Computed values

With PBE0, we obtain for TiSiO4 [Cmmm] (at 15 GPa) a computed band gap of 3.47 eV.